Task: estimate the DFT-PBEsol result for ScTaN2O (Ima2).
Answer: directionally averaged hole effective mass (harmonic mean) 0.384 m₀

Task: estimate the DFT-r2SCAN result for NbWMn4 (F-43m).
Answer: lattice parameter a 6.814 Å

Task: estimate the DFT-r2SCAN result for Mg_{Fe} in Sr2FeO3F (I4mm) (1/4 substitution).
Answer: lattice parameter a 3.839 Å, lattice parameter c 13.02 Å, mean dopant–neighbour distance over the 5 closest atoms 2.017 Å and relative change in mean atomic volume -0.932 %

Task: estimate the HLE17 result for V_{Cu}^{0} in MgH6Cu3O6Cl2 (P-3m1) (cell size N_atoms = 36) (remark: doubtful).
Answer: total magnetic moment per cell 1 μ_B and largest local magnetic moment (spin contribution) 0.602 μ_B